Formula; System; Method; Remark; Relative energy with respect to the wurtzite film [meV per formula unit]
layered hexagonal AlN alloyed with Y (33.3% of the cation sublattice), flat layers imposed; clamped to the wurtzite phase's (0001) plane at -1% biaxial strain, one quasi-random Al32Y16N48 cell; r²SCAN+rVV10; not checked against measurements; 388.5
layered hexagonal (held flat) AlN with Zn on 8.33% of the cation sites and Zr on 8.33% of the cation sites; clamped to the wurtzite phase's (0001) plane at -1% biaxial strain, one quasi-random Al40Zn4Zr4N48 cell; r2SCAN; not checked against measurements; 430.3
layered hexagonal phase of Al0.75Sc0.25N with zirconium on 6.25% of the cation sites and a compensating cation-vacancy concentration of 2.08% of those sites, constrained to stay flat; clamped to the wurtzite phase's (0001) plane at +1% biaxial strain, one quasi-random Al32Sc12Zr3N48 cell; r²SCAN+rVV10; not checked against measurements; 148.9
layered hexagonal ZnO alloyed with Cd (25% of the cation sublattice), flat layers imposed; clamped to the wurtzite phase's (0001) plane at +1% biaxial strain, one quasi-random Zn36Cd12O48 cell; PBEsol; not checked against measurements; 183.0
layered hexagonal (held flat) GaN with In on 8.33% of the cation sites; clamped to the wurtzite phase's (0001) plane at -3% biaxial strain, one quasi-random Ga44In4N48 cell; r2SCAN; not checked against measurements; 659.4
AlN in the flat-layer P6_3/mmc-type hexagonal structure (planarity imposed), with Mg on 16.7% and Ti on 16.7% of cation sites; clamped to the wurtzite phase's (0001) plane at +2% biaxial strain, one quasi-random Al32Mg8Ti8N48 cell; r2SCAN; not checked against measurements; 133.8
layered hexagonal GaN alloyed with Gd (33.3% of the cation sublattice), flat layers imposed; clamped to the wurtzite phase's (0001) plane at -3% biaxial strain, one quasi-random Ga32Gd16N48 cell; r2SCAN; not checked against measurements; 401.0
GaN in the flat-layer P6_3/mmc-type hexagonal structure (planarity imposed), with Mg on 8.33% and Si on 8.33% of cation sites; clamped to the wurtzite phase's (0001) plane at 0% biaxial strain, one quasi-random Ga40Mg4Si4N48 cell; HSE06 on r²SCAN+rVV10 geometries; not checked against measurements; 547.2
layered hexagonal phase of AlN with hafnium on 6.25% of the cation sites and a compensating cation-vacancy concentration of 2.08% of those sites, constrained to stay flat; clamped to the wurtzite phase's (0001) plane at -3% biaxial strain, one quasi-random Al44Hf3N48 cell; r2SCAN; not checked against measurements; 580.0
layered hexagonal (held flat) GaN with Mg on 8.33% of the cation sites and Hf on 8.33% of the cation sites; clamped to the wurtzite phase's (0001) plane at -2% biaxial strain, one quasi-random Ga40Mg4Hf4N48 cell; LDA; not checked against measurements; 551.4
AlN in the flat-layer P6_3/mmc-type hexagonal structure (planarity imposed), with Ca on 16.7% and Si on 16.7% of cation sites; clamped to the wurtzite phase's (0001) plane at 0% biaxial strain, one quasi-random Al32Ca8Si8N48 cell; HSE06 on r²SCAN+rVV10 geometries; not checked against measurements; 483.9
GaN in the flat-layer P6_3/mmc-type hexagonal structure (planarity imposed), with Zn on 16.7% and Si on 16.7% of cation sites; clamped to the wurtzite phase's (0001) plane at +2% biaxial strain, one quasi-random Ga32Zn8Si8N48 cell; PBEsol; not checked against measurements; 448.7